Within DFT (PBEsol), Hf6PtAl2 (P-62m) (ε_biax = -2% in the (11-20) plane) is found to have a near-Fermi-level density of states (DOS, window half-width ≈ 0.2 eV) of 0.836 states/eV per atom, a total energy per atom referenced to zero strain of 11.41 meV atom⁻¹ and a mean in-plane stress (negative in compression) of -4.728 GPa. Within DFT (PBEsol), BaSr2Ga3 (P-1) is found to have a cell volume per atom of 34 Å³ per atom. Experiment gives unstrained As2Te3 (monoclinic, C2/m) a band gap of 1.0 eV (0 K). Within r2SCAN+D3(BJ), beta-arsenic(III) telluride (R-3m) (ε_biax = -1.6% in the (0001) plane) is found to have a calculated direct gap E_g,dir of 0.415 eV. Al4SnSb (P4/mmm) was studied in DFT (PBEsol), where its lowest zone-centre optic mode frequency (negative when imaginary) equals 49.49 cm^-1, its phonon-limited basal-plane resistivity at room temperature equals 23.51 micro-ohm cm, its ρ_ph(300 K) along c equals 13.21 micro-ohm cm, its λ_e-ph equals 1.039 and its electronic mean free path ℓ at room temperature equals 5.084 nm. Pd5Sn (C2/m) (ε_biax = +3% in the (010) plane) was studied in r2SCAN+SOC, where its near-Fermi-level density of states (DOS, window half-width ≈ 0.2 eV) equals 0.646 states/eV per atom. Within DFT (PBEsol), ordered Cs1.5Rb0.5PdH4 (P-4) (remark: doubtful) is found to have a directionally averaged hole effective mass (harmonic mean) of 7.716 m₀. Mo2Cu (I4/mmm) was studied in DFT (PBEsol), where its bulk modulus K equals 230 GPa. Within HISS, ordered KNa0.5Li0.5ZnTe2 (C222) is found to have a calculated bandgap energy of 2.4 eV. Within WC, ordered Sc0.5Al0.5N (P-4m2) (ε_biax = +2% in the (110) plane) is found to have a calculated direct gap E_g,dir of 2.894 eV. VZrS3Te (P3m1) was studied in HSE06+D3(BJ), where its cell volume per atom equals 21 Å³ per atom. Si3CO8 (C2) was studied in MS-PBEl, where its calculated bandgap energy equals 6.8 eV. Within HSE06+D3, YHBrI (P63mc) is found to have a calculated direct gap E_g,dir of 4.289 eV. Within DFT (r2SCAN), ZrHf2Ru3 (P4/mmm) (on the lattice of ZrTi2Ru3) is found to have an electrical resistivity at 300 K of 5 micro-ohm cm. ordered Cd0.25Zn0.75Te0.75Se0.25 (Pmm2) was studied in DFT (r2SCAN), where its frequency of the highest optical mode at Γ in the computed cell equals 193.3 cm^-1 and its enthalpy of mixing ΔH_mix from the Pmm2 end members CdZn3Se4 and CdZn3Te4 equals 20.41 meV atom⁻¹. Al2SnSe (I-42d) was studied in r2SCAN+D3(BJ), where its ε_s equals 14. ordered Ga0.5Al1.5NBi (Cmm2) was studied in DFT (r2SCAN) (remark: without LO-TO splitting), where its highest Γ-point phonon frequency equals 762 cm^-1.